Simulation summary

ScZrRhIr [F-43m]
functional: r2SCAN
NN Sc–Ir separation: 2.82 Å
NN Sc–Rh separation: 2.82 Å
NN Zr–Rh separation: 2.82 Å

BaCu2Ga5 [Immm]
functional: r2SCAN
electron occupation of the 5p subshell per barium atom: 5.9
E$_F$-referenced center of mass of the occupied Ba 5p partial DOS: -13.51 eV
electron occupation of the 3d subshell per copper atom: 9.7
E$_F$-referenced center of mass of the occupied Cu 3d partial DOS: -3.73 eV
electron occupation of the 4s subshell per gallium atom: 1.2
E$_F$-referenced center of mass of the occupied Ga 4s partial DOS: -6.16 eV